Calculated properties

Crystal; Space group; Theory; Remark; Density [g/cm³]; experiment
IrFe15; Pm-3m, no. 221; r2SCAN; -; 8.94; -
Ca4MgRh; C2/c; r2SCAN; elastically unstable; 2.53; -
Ag5Te2Se; C2/c, no. 15; r2SCAN+rVV10; -; 7.20; -
FePt (iron platinum); Cm, no. 8; r2SCAN; -; 14.8; FePt (tetraferroplatinum, tetragonal, P4/mmm): density = 15.16 g/cm³